DFT results

At the ωB97X-D3(BJ) level, the formation of RhH(OH)Cl(PF3) from RhCl(PF3) and H2O by gas-phase oxidative addition shows an atomic charge of Rh in the first reactant from Hirshfeld population analysis of 0.35 e, a length of the reacting O–H bond in the second reactant of 0.96 Å, a Mayer bond order of the reacting O-H bond in the second reactant of 1.00 and a net atomic charge of O in the second reactant from Hirshfeld analysis of -0.33 e. According to ωB97X-D3(BJ), the formation of RhH2(CH2CHCH2)(CO)2 from Rh(CH2CHCH2)(CO)2 and H2 by gas-phase oxidative addition has an atomic charge of Rh in the first reactant from Hirshfeld population analysis of 0.16 e, a reacting H–H bond distance in reactant 2 of 0.76 Å and a MBO of the reacting H–H bond in reactant 2 of 1.00. At the ωB97X-D3(BJ) level, the formation of Rh(SiH2Cl)Cl2(PF3) from RhCl(PF3) and SiH2Cl2 by gas-phase oxidative addition shows an atomic charge of Rh in the first reactant from Hirshfeld population analysis of 0.35 e, a length of the reacting Si–Cl bond in the second reactant of 2.04 Å, a Mayer bond order of the reacting Si-Cl bond in the second reactant of 1.18 and a net atomic charge of Si in the second reactant from Hirshfeld analysis of 0.35 e. According to ωB97X-D3(BJ), gas-phase H2O oxidative addition at the rhodium center of [Rh(acac)(CO)] affording [RhH(acac)(OH)(CO)] (acac: acetylacetonate) has an atomic charge of Rh in the first reactant from Hirshfeld population analysis of 0.26 e, a length of the reacting O–H bond in the second reactant of 0.96 Å, a Mayer bond order of the reacting O-H bond in the second reactant of 1.00 and a net atomic charge of O in the second reactant from Hirshfeld analysis of -0.33 e.